* 4H-SiC in P63mc, B on Si's site next to Sc on Si's site, 4H polytype, charge -1, Cs symmetry: HSE06 at r2SCAN's lattice interatomic distance d_B–C from the defect B, averaged over 3 adjacent C atoms 1.721 Å
* zinc-blende gallium arsenide in #216, tungsten interstitial, charge +2, spin 1, about C3v symmetry, nucleus: W with 4 Ga at 2.56 to 2.69 Å and 6 As at 2.78 to 2.85 Å, part of the defect and with the most spin: DD-PBE0 on HSE06 geometries Voronoi spin population of the atom 1.315 electrons
* amorphous In-Ga-Zn oxide (In:Ga:Zn = 5:1:3), O atom (bonded to 2 In and 2 Zn; 3.45 Å from the defect) at interstitial H (charge -1; as a hydroxyl; nearest metals Zn at 2.3 Å, In at 2.6 Å, Ga at 2.8 Å, In at 2.9 Å and Zn at 3.0 Å): HSE06 on r2SCAN geometries (remark: such values missed their lab check; a learned potential made the glass; it may ionize in a larger cell; metals trap two of the electrons, and in HSE06 such forms are almost never as stable as charge +1; the sign means little, as η is near 1) ¹⁷O C_Q 0.55 MHz
* bare β-Ga2O3(010), ordered monolayer of the amine C4H11N (R-NH2 → RNH2*, R = butyl), molecules packed at 1.46 per nm², 1 to a cell: BEEF-vdW on rev-vdW-DF2 geometries (remark: this kind of calculation missed its lab check; such changes were mostly too negative) work function shift ΔΦ on coating (vacuum-level step, excluding band bending) -1.15 eV
* monoclinic hafnium oxide, aluminum-lutetium pair (Al_{Hf}–Lu_{Hf}), charge -2, atom: O with 1 Al at 1.86 Å, 1 Hf at 2.07 Å and 1 Lu at 2.21 Å, 1.9 Å from the defect: HSE06 ΔSCF on r2SCAN geometries (remark: such values missed their lab check) O 1s core-level shift relative to the same site in the perfect crystal -0.99 eV, O 1s core-level binding energy shift relative to the average over O sites in the perfect crystal -1.25 eV
* a-In-Ga-O (cation ratio In:Ga = 1:5), Ga atom (neighbours O at 1.84, 1.90 and 1.90 Å; H at 1.53 Å; nearest metal Ga at 3.00 Å; 1.53 Å from the defect) at interstitial H (charge -1; as H on metal; nearest metals Ga at 1.5 Å, Ga at 2.7 Å, Ga at 2.9 Å, In at 3.2 Å and Ga at 3.3 Å): HSE06 ΔSCF on r2SCAN geometries (remark: not checked against measurements; a learned potential made the glass; usually not the lowest form at this charge; includes a lasting rearrangement of the glass; without the cell's charged background, about 0.2 eV higher per unit of positive charge) Ga 2p binding energy relative to the average for gallium in the defect-free film 0.10 eV
* O vacancy with added H near the interface of amorphous Al2O3 on β-Ga2O3(-201), z = 0.7 Å into amorphous Al2O3, with z = 0 at interface 2: TASK (remark: one site in one model; the passivant doesn't stay bonded at the defect; its depth differs with its charge; the same calculation in HSE06 missed its lab check) E(+3/+1) − EV(β-Ga2O3) 2.62 eV
* amorphous In-Ga-Zn oxide (In:Ga:Zn = 1:4:1), O atom (neighbours Ga at 1.83 Å (which has 5 O), Zn at 1.83 Å (4 O), Ga at 1.92 Å (3 O); 2.42 Å from the defect) at an O vacancy holding one H (charge -1; as H on metal; the missing O was bonded to 2 Ga and 1 Zn; nearest metals Ga at 1.5 Å, Ga at 1.5 Å, Zn at 2.1 Å, Zn at 3.5 Å and Zn at 3.6 Å): HSE06 ΔSCF on r2SCAN geometries (remark: not checked against measurements; a learned potential made the glass; metals trap two of the electrons, and in HSE06 such forms are almost never as stable as charge +1; without the cell's charged background, about 0.2 eV higher per unit of positive charge) O 1s binding energy relative to the average for oxygen in the defect-free film -0.56 eV
* a-Ga-Zn-O (cation ratio Ga:Zn = 1:5), O atom (bonded to 1 Ga and 3 Zn at 1.86 to 2.10 Å), no defects, quench #6: r²SCAN (remark: such values missed their lab check; a learned potential made the glass; the sign means little, as η is near 1) ¹⁷O C_Q -2.83 MHz, asymmetry parameter η of the electric field gradient tensor 1
* amorphous In-Ga-Zn oxide (In:Ga:Zn = 3:1:1), Ga atom (bonded to 4 O at 1.81 to 1.95 Å), defect-free, quenched sample 6: r²SCAN (remark: such values missed their lab check; a learned potential made the glass) C_Q (e²qQ/h) of ⁷¹Ga 23.2 MHz, asymmetry parameter η of the electric field gradient tensor 0.82
* cleavage of the B–O bond in the borosilicate glass model cluster B(OH)2-OSi(OH)3 by aqueous H3PO4, 1 further explicit water, etchant at 1 mol/L, associative path: ωB97M-V/SMD//B3LYP-D4 (remark: this method missed its lab check) gas-phase electronic term ΔE‡_gas of the Gibbs energy of activation at 25 °C -52.7 kJ/mol, continuum solvation component of the Gibbs free energy barrier at 25 °C 38.5 kJ/mol, ZPE contribution to ΔG‡ at 25 °C 3.7 kJ/mol, thermal contribution to the activation enthalpy (excluding zero-point energy) at 25 °C -5.6 kJ/mol, entropic barrier −TΔS‡ at 25 °C 65.9 kJ/mol
* amorphous indium silicon oxide (In:Si = 5:1 in atomic ratio) with interstitial hydrogen, charge: -1, H–In bond: 1.74 Å, nearest O to H: 2.79 Å: r²SCAN (remark: a learned potential made the glass; this method's wavenumbers just missed their lab check) highest harmonic wavenumber of H 1675 1/cm, q_Bader(H) -0.36 e
* low quartz (silica), silicon-site iridium, charge -1, spin 1, about C2 symmetry, nucleus: Si with 4 O at 1.60 to 1.63 Å, 3.03 Å from the atom with the most spin, mean of 2 alike: r2SCAN on HSE06 geometries (remark: the isotropic part lacks core polarization) Si-29 contact hyperfine constant 0.31 MHz, ²⁹Si anisotropic hyperfine parameter b (with A∥ = a + 2b) -0.83 MHz
* non-crystalline In–Ga–Zn oxide with [In]:[Ga]:[Zn] = 5:1:6, O atom (bonded to 2 In and 2 Zn; 3.06 Å from the defect) at an O vacancy holding one H (charge +1; as H on metal; the missing O was bonded to 4 Zn; nearest metals Zn at 1.9 Å, Zn at 1.9 Å, Zn at 1.9 Å, Zn at 2.2 Å and Ga at 3.4 Å): HSE06 on r2SCAN geometries (remark: such values missed their lab check; a learned potential made the glass; the sign means little, as η is near 1) ¹⁷O C_Q 1.41 MHz
* amorphous InGaZnO4 of low density (5.53 g/cm³), O atom (bonded to 1 In and 2 Zn; 3.01 Å from the defect) at two interstitial H from a split H2 (charge 0; as one H on metal and a hydroxyl; the metals nearest to either H are Zn at 1.6 Å, Ga at 2.4 Å, Zn at 2.5 Å, Ga at 2.6 Å and Zn at 2.7 Å): LAK on r2SCAN geometries (remark: such values missed their lab check; a learned potential made the glass) ¹⁷O C_Q 4.57 MHz
* 8-formula-unit perovskite SrZrO3 cell containing 2 Nd in place of Sr and 1 vacant Sr site, 0 K clamped monodomain response, lowest-energy atomic arrangement found, zero-stress geometry in Pm, axes apc ≤ bpc ≤ cpc: GGA-PBEsol (remark: not checked against measurements; the cell is polar, so this may be a frozen ferroelectric's response) εr along a between E = −1 and +1 MV/cm 33.6, dielectric polarisation induced along a by a 1 MV cm⁻¹ field in the lower-permittivity sense 2.86 μC/cm2, energy stored per unit volume at 1 MV/cm along a, in the less easily polarised sense 1.43 J/cm³, change in a-axis polarization from 0 to 1 MV/cm for the field polarity with the larger response 2.91 μC/cm2, energy stored per unit volume at 1 MV/cm along a, in the more easily polarised sense 1.46 J/cm³
* reaction Ru(cymene)(chd)* → Ru(chd)* + cymene* on Ru(10-15) precovered with 5.9 CO per nm², 1.69 nm² cell, chd: 1,3-cyclohexadiene, cymene: p-cymene: r2SCAN+rVV10//rev-vdW-DF2 (remark: the same calculation in rev-vdW-DF2 missed its lab check on clean surfaces' barriers; an adsorbate's ring lies on the surface, and has nearly left its metal; the barrier may be too high, as the path starts above the reactants' lowest state; only an estimate, as no saddle converged) forward activation barrier from the adsorbed reactant 1.48 eV
* diamond cubic silicon in #227, aluminum-oxygen pair (Al_{Si}–O_{i}), spin-polarized, total moment 1 μB at charge state 0 and 0 μB at charge state -1: r²SCAN (remark: one charge is never the lowest (negative U); such values missed their lab check) Franck–Condon relaxation energy in charge state -1 after a vertical transition from charge state 0 0.10 eV
* pristine monoclinic ZrO2(-111), surface Zr atom (bonded to 6 O, and to I of the adsorbate; 1.4 Å below the adsorbate-free surface's top heavy atom; one of 4 alike) beside reacted TiI4 (split into I3Ti (on O and Zr) and I (on Zr)), adsorbate coverage of 0.75 per nm²: PBEsol ΔSCF on r2SCAN+rVV10 geometries (remark: its lab check passed, but had no case like this; its calibration, in a metal, may not carry over; other products may be lower; less sure for a transition metal in a compound) EB(Zr 3d5/2) (adsorbate-free surface E_vac = 0, calibrated to one experimental line) 186.44 eV
* gaseous NbF5(thf), name: pentafluoro(tetrahydrofuran)niobium: ωB97X-D3(BJ) minimum center–ligand bond length r(Nb–F) 1.840 Å, longest Nb–F distance from the central atom to a ligand 1.878 Å, r(Nb-O) 2.204 Å, minimum bond angle θ(F–Nb–F) 88 degrees, largest F–Nb–F bond angle 165 degrees, F-Nb-O bond angle (min.) 81 degrees
* gaseous NiHI, name: hydridoiodonickel: G0W0@ωB97X-D3(BJ)//ωB97X-D3(BJ) (remark: not checked against measurements) vertical ionization energy from occupied level 1 (counted from the HOMO, degenerate levels as one) 9.7 eV, vertical ionization energy from occupied level 2 (counted from the HOMO, degenerate levels as one) 9.7 eV, vertical ionization energy from occupied level 3 (counted from the HOMO, degenerate levels as one) 9.8 eV, vertical ionization energy from occupied level 4 (counted from the HOMO, degenerate levels as one) 10.5 eV, vertical ionization energy from occupied level 5 (counted from the HOMO, degenerate levels as one) 10.6 eV, vertical ionization energy from occupied level 6 (counted from the HOMO, degenerate levels as one) 11.9 eV
* initially bare TiN(100), after adsorbing 11.2 I per nm², 0.71 nm² cell: r2SCAN+rVV10 (remark: a rebuilt layer, which a real surface needn't reach) work function Φ 5.67 eV, change in work function from the unmodified surface 2.87 eV
* wurtzite aluminum nitride in #186, scandium-nitrogen pair (Sc_{Al}–N_{i}), charge 0, spin 1/2, about Cs symmetry, nucleus: Al with 4 N at 1.81 to 1.87 Å, 1.81 Å from the atom with the most spin, mean of 2 alike: HSE06 (remark: the isotropic part lacks core polarization) smallest-magnitude principal value of the ²⁷Al hyperfine tensor 34.1 MHz, intermediate-magnitude principal component of A(²⁷Al) 34.7 MHz, principal ²⁷Al hyperfine coupling of largest magnitude 53.0 MHz
* clean InAs(001) with the β2(2×4) reconstruction, reaction As4(g) → As4* (adsorption of a growth species), periodic surface cell, 2.96 nm²: rev-vdW-DF2//r2SCAN+rVV10 (remark: not checked against measurements) reaction energy for adsorption (negative if exothermic) -0.83 eV
* Cl-covered Ge(110), reaction GeCl2(g) + Cl* → GeCl3* (insertion in a surface bond) at a surface Ge atom, 1.36 nm² cell: r2SCAN+rVV10 (remark: includes the strain of a crowded layer) interatomic distance of the newly created Ge-Ge bond in the reaction product 2.51 Å, d_Ge-Cl (new bond, final state) 2.20 Å
* hydroxylated wurtzite ZnO(10-10), with 3.0 terminal OH, 3.0 bridging OH and 3.0 H2O per nm², S atom (in C2H5S; bonded to C, and to Zn of the surface; accepting 2 H bonds from O) of reacted EtSH (split into C2H5S (on Zn) and H2O (with OH from the slab, with no bond to the surface)), coverage 0.75 per nm²: r2SCAN+rVV10 (remark: other products may be lower) sulfur–carbon bond length 1.83 Å, distance from adsorbate S to the bonded surface Zn atom 2.28 Å, shortest HB length rHB (H to acceptor, accepted from O–H) 2.18 Å, height along the surface normal, measured from the adsorbate-free slab's topmost heavy atom 0.7 Å
* zinc-blende gallium phosphide, vacancy-hydrogen pair (V_{Ga}–H_{i}), charge 0, spin 1, about C3v symmetry, nucleus: P with 3 Ga at 2.34 to 2.36 Å, with the most spin, mean of 3 alike: HSE06 (remark: the isotropic part lacks core polarization) ³¹P Fermi contact hyperfine constant 210 MHz, b(³¹P) (A∥ = a + 2b) 76.0 MHz
* amorphous HfAl2O5, reaction Hf-O + NH3 → Hf-NH2 + H-O of one molecule with one Hf-O bond, at the bond with the lowest transition state found: r2SCAN on r2SCAN+rVV10 geometries (remark: barely checked against measurements; a learned potential made the glass; probably about 0.2 eV too low, to judge by coupled cluster on molecules; the search is unsure in glasses with a metal; the molecule may have easier ways to react; the attacked bond doesn't fully break; a higher saddle may lie on the way) barrier to reaction from the molecule's energetically most favourable state beside the bond 0.47 eV
* bulk AlSb (F-43m) in which 3.12% of the aluminum sites are occupied by beryllium (impurity density 5.4×10²⁰ cm⁻³), ordered doping with neutral centers, lattice parameters constrained to undoped r2SCAN+rVV10 values, excluding spin-orbit coupling: r²SCAN (remark: not checked against measurements) Fermi-surface band velocity as a fraction of the undoped band's, corrected for folding by the dopant superlattice 1, Bloch spectral weight of the unfolded band at the Fermi level EF 98 %, contribution of beryllium orbitals to the band on the Fermi surface (FS) 0.8 %, Fermi-surface band character from the original atom on the dopant site, before substitution 0.4 %
* gas-phase reaction Mn(C5Me5)2 → Mn(C5Me5) + C5Me5: a collision-limit estimate on ωB97M-V//PBE0-D3(BJ) (remark: not checked against measurements; the functionals disagree widely) log10 of the upper limit to the high-pressure-limit rate constant (s⁻¹) at 200 °C -14.5, log10 of the upper limit to the high-pressure-limit rate constant (s⁻¹) at 300 °C -8.3, log10 of the upper limit to the high-pressure-limit rate constant (s⁻¹) at 400 °C -3.9
* isolated Zn adatom on Cu(110): transition-state theory on PBEsol with r2SCAN+rVV10's prefactor (remark: the same calculation in r2SCAN+rVV10 missed its lab check on barriers) rate constant k_hop(25 °C) per path, easiest direction 8.8e+07 s⁻¹, rate constant k_hop(100 °C) per path, easiest direction 6.8e+08 s⁻¹, rate constant k_hop(250 °C) per path, easiest direction 6.9e+09 s⁻¹, rate constant k_hop(400 °C) per path, easiest direction 2.5e+10 s⁻¹
* gas-phase dissociative ionization e⁻ + Si(NMe2)2(OH) → Si(NMe2)(OH) + NMe2⁺ (rearranged) + 2 e⁻: PBE0-D3(BJ)//ωB97X-D3(BJ) (remark: not checked against measurements) thermodynamic threshold (T = 0 K) 7.79 eV